Calculated properties

compound	case	method	remark	quadrupole coupling C_Q of ⁷¹Ga [MHz]
low-density a-InGaZnO4 (ρ = 5.53 g/cm³)	Ga atom (bonded to 4 O; 2.60 Å from the defect) at an O vacancy (charge 0; the missing O was bonded to 1 In, 1 Ga and 1 Zn; nearest metals Zn at 2.2 Å, In at 2.2 Å, Ga at 2.6 Å, Zn at 3.2 Å and Zn at 3.3 Å)	HSE06 on r2SCAN geometries	such values missed their lab check; a learned potential made the glass; it may ionize in a larger cell	20.3